[PET-OMat-S (machine-learned potential)] Ga2Al5As4Sb3 (R3m): wavenumber of the lowest-lying optical phonon at the Brillouin zone centre (negative if imaginary) = 30.97 1/cm
[PET-OMat-S (machine-learned potential)] Na3ReH6 (Fm-3m): wavenumber of the lowest-lying optical phonon at the Brillouin zone centre (negative if imaginary) = -250.9 1/cm
[PET-OMAD-S (machine-learned potential)] Ta5W2 (I4/mmm): wavenumber of the lowest-lying optical phonon at the Brillouin zone centre (negative if imaginary) = 55.44 1/cm
[SevenNet-l3i5 (machine-learned potential)] Rb2CsRuF6 (Fm-3m): wavenumber of the lowest-lying optical phonon at the Brillouin zone centre (negative if imaginary) = -82.60 1/cm
[PET-OMat-S (machine-learned potential)] Y2Mn2Ga2Si (C2/m): wavenumber of the lowest-lying optical phonon at the Brillouin zone centre (negative if imaginary) = 75.61 1/cm
[MEAM (force field)] Ni3Fe4 (I4/mmm): wavenumber of the lowest-lying optical phonon at the Brillouin zone centre (negative if imaginary) = 118.8 1/cm
[WC] Cd3SeTe2 (I4/mmm): wavenumber of the lowest-lying optical phonon at the Brillouin zone centre (negative if imaginary) = 17.52 1/cm
[EAM (force field)] Mo5CoPd3Pt (Pmm2): wavenumber of the lowest-lying optical phonon at the Brillouin zone centre (negative if imaginary) = -39.86 1/cm
[LDA] A15-type V3Ge: wavenumber of the lowest-lying optical phonon at the Brillouin zone centre (negative if imaginary) = 115.7 1/cm
[SevenNet-0 (machine-learned potential)] Fe9Co2Mn (P4/mmm): wavenumber of the lowest-lying optical phonon at the Brillouin zone centre (negative if imaginary) = 29.69 1/cm
[GGA-PBEsol] V2Fe (I4/mmm): wavenumber of the lowest-lying optical phonon at the Brillouin zone centre (negative if imaginary) = 201.3 1/cm
[PET-OMat-S (machine-learned potential)] uranium trisilicide (Pm-3m), biaxial ε∥ = +1%, (001) plane: wavenumber of the lowest-lying optical phonon at the Brillouin zone centre (negative if imaginary) = 159.6 1/cm
[EAM (force field)] TaAg5 (C2/m): wavenumber of the lowest-lying optical phonon at the Brillouin zone centre (negative if imaginary) = 28.11 1/cm
[rev-vdW-DF2] SrPbZn2O2S2 (P3m1): wavenumber of the lowest-lying optical phonon at the Brillouin zone centre (negative if imaginary) = 44.13 1/cm
[rVV10] C6F4S4 (P21/c): wavenumber of the lowest-lying optical phonon at the Brillouin zone centre (negative if imaginary) = 38.98 1/cm
[GGA-PBEsol] Li2InGaS4 (I-42m): wavenumber of the lowest-lying optical phonon at the Brillouin zone centre (negative if imaginary) = 87.54 1/cm, threshold energy for strong absorption (10 per micrometer) = 3.206 eV, reflectance (589 nm) = 20.24 %, index of refraction at 589 nm = 2.634, Im(ñ) at 589 nm = 0.053, index of refraction at 193 nm = 2.454
[GGA-PBEsol] ordered Si0.5Ge0.375Sn0.125 (Pmm2), biaxial ε∥ = +4.5%, (010) plane: wavenumber of the lowest-lying optical phonon at the Brillouin zone centre (negative if imaginary) = 71.30 1/cm
[MACE-MPA-0 (machine-learned potential)] ScMnPd2 (P4/mmm): wavenumber of the lowest-lying optical phonon at the Brillouin zone centre (negative if imaginary) = 107.2 1/cm
[r²SCAN] CoAg2Cu2 (I4/mmm): wavenumber of the lowest-lying optical phonon at the Brillouin zone centre (negative if imaginary) = 80.02 1/cm
[r²SCAN+D3(BJ)] C3H6N6O5 (P2_1/c), at 1.5 gigapascals: wavenumber of the lowest-lying optical phonon at the Brillouin zone centre (negative if imaginary) = 40.11 1/cm
[MACE-MPA-0 (machine-learned potential)] Fe5Co2Pt (R3m): wavenumber of the lowest-lying optical phonon at the Brillouin zone centre (negative if imaginary) = 100.5 1/cm
[PET-OMat-S (machine-learned potential)] Li2MgGeTe4 (I-4): wavenumber of the lowest-lying optical phonon at the Brillouin zone centre (negative if imaginary) = 42.91 1/cm
[optB86b-vdW] PdNiCuSn (Pmmm): wavenumber of the lowest-lying optical phonon at the Brillouin zone centre (negative if imaginary) = 107.0 1/cm
[HSE] ZrCo5 (P6/mmm) (remark: doubtful: the run may have ended in a false, metastable or unconverged electronic or spin state): wavenumber of the lowest-lying optical phonon at the Brillouin zone centre (negative if imaginary) = -544.3 1/cm
[GGA-PBEsol] PuNi3 (Pm-3m): wavenumber of the lowest-lying optical phonon at the Brillouin zone centre (negative if imaginary) = 98.71 1/cm
[MACE-MPA-0+D3(BJ) (machine-learned potential)] ScCuHfSe4 (Imma): wavenumber of the lowest-lying optical phonon at the Brillouin zone centre (negative if imaginary) = 49.22 1/cm
[PET-OMAD-S (machine-learned potential)] In2Al2PSb3 (P4mm): wavenumber of the lowest-lying optical phonon at the Brillouin zone centre (negative if imaginary) = -136.0 1/cm
[rVV10] CS2 (P42/mnm), at 0.5 GPa: wavenumber of the lowest-lying optical phonon at the Brillouin zone centre (negative if imaginary) = 63.36 1/cm
[r²SCAN] NaMg2AlSe4 (I-42m): wavenumber of the lowest-lying optical phonon at the Brillouin zone centre (negative if imaginary) = 71.31 1/cm
[r²SCAN] Zr2NbRh2 (Immm): wavenumber of the lowest-lying optical phonon at the Brillouin zone centre (negative if imaginary) = 82.61 1/cm
[rev-vdW-DF2] TiSe3 (Cmcm): wavenumber of the lowest-lying optical phonon at the Brillouin zone centre (negative if imaginary) = 35.87 1/cm
[MACE-MPA-0 (machine-learned potential)] PbHgZn2Te2Se2 (P1): wavenumber of the lowest-lying optical phonon at the Brillouin zone centre (negative if imaginary) = 27.16 1/cm